formula, symmetry, case, theory, remark, result
Co2 Cu3 K8 O10, Cm, -, PBE+U, -, volume 17.6 Å³ per atom
W2MoCrN4, P-3m1, -3% uniaxial strain along [0001], DFT-r2SCAN, doubtful, mean transverse strain 0.752 %